Computed values

formula  symmetry  case  theory  result  observed
Ga3AlAs2Sb2  P3m1  -  DFT-LDA  average DOS within approximately ±0.4 eV of the Fermi level 0.052 states/eV per atom  -
HfO2  Pca21  neutral O vacancy (3-fold site), 24-atom cell  GGA-PBE  calculated largest gap near EF 2.552 eV; calculated gap between the highest occupied and lowest unoccupied levels 1.247 eV  HfO2 (phase not stated): band gap 6.0 eV (gate dielectric)